Calculated properties

When MgV<sub>5</sub>O<sub>12</sub> (space group No. 5) is calculated with HSE, the distance from magnesium to the closest atom in its first coordination shell is 2.054 Å and the longest Mg bond length in the first coordination shell is 2.165 Å.